First-principles data

PBE run on MnZnOTe [P3m1], ε_biax = -2% in the (0001) plane finished: relative change in the (0001) interplanar spacing = 1.813 %
rev-vdW-DF2 run on BaPbPI [Pmm2] finished: atomic volume = 49 Å3/atom